HSE12s gives Al$_2$CoY (space group Cmcm) a computed band-gap energy of 0.00 eV.